Simulation summary

manganese bismuth sulfide MnBi2S4 (I41/amd), Ge_Bi, 1/8 substitution by GGA-PBEsol -> a-axis lattice constant 7.789 Å, c-axis length 10.97 Å, average distance from the impurity site to the 6 nearest atoms 2.599 Å, volume change per atom -2.957 %
tantalum tungsten selenide TaW3Se8 (Pmm2), V_Se^× (site 3 of 4), supercell size: 24 atoms by rev-vdW-DF2 -> density of states N(E) averaged over approximately E_F ± 0.4 eV 0.211 states/eV per atom
TlHBr2 (I4/mcm), (100) surface, 7.3 Å film by r²SCAN -> CBM depth below vacuum 3.07 eV
intermetallic Sc3NiAu2 (P4/mmm), Cd_Au, 1/8 substitution by r²SCAN -> a-axis lattice constant 3.285 Å, c-axis length 10.15 Å, average distance from the impurity site to the 14 nearest atoms 3.113 Å, volume change per atom 0.880 %
Cs2NiP2S6 (P21/c), neutral P vacancy, 44-atom cell, from the pure elements by GGA-PBEsol (remark: doubtful) -> E_f 1.67 eV
intermetallic Ti2CoAl (I4/mmm) by GGA-PBEsol -> density of states N(E) averaged over approximately E_F ± 0.4 eV 1.029 states/eV per atom, DOS spin polarization near E_F 4.71 %, maximum site-projected spin moment 0.505 Bohr magnetons
intermetallic La3NiIn5 (P31m), Ni_In^× (9-fold site), supercell size: 27 atoms by r²SCAN -> density of states N(E) averaged over approximately E_F ± 0.4 eV 0.548 states/eV per atom
intermetallic CaAgBi (Cmc21), Mg_Ag, 1/8 substitution by r2SCAN+D3(BJ)+SOC (remark: doubtful: it includes the strain energy of another functional's geometry) -> substitution energy 0.47 eV
intermetallic Rh2Sn (110) surface (Pnma), 6.7-Å-thick slab by HSE12 -> density of states N(E) averaged over approximately E_F ± 0.2 eV 0.397 states/eV per atom
Pt3In8Ga (Pm-3m), (111) surface, 11.1 Å film by HSE (remark: doubtful) -> density of states N(E) averaged over approximately E_F ± 0.2 eV 0.366 states/eV per atom
niobium selenide NbSe3 (P21/m) by SevenNet-0 (machine-learned potential) (remark: doubtful: it includes the strain energy of another functional's geometry) -> formation energy -0.65 eV/atom
Si by DFT-LDA -> computed widest band gap in the vicinity of the Fermi level 0.446 eV, computed E_LUMO − E_HOMO 0.446 eV [experiment: band gap 1.11 eV (diamond, 298 K)]